With HSE06, we obtain for neutral germanium on the carbon site (Ge_C) in Y3GeC (Cmcm, No. 63) (30-atom simulation cell, with respect to the elemental phases) (remark: doubtful: it includes the strain energy of another functional's geometry) a defect formation energy of 0.16 eV.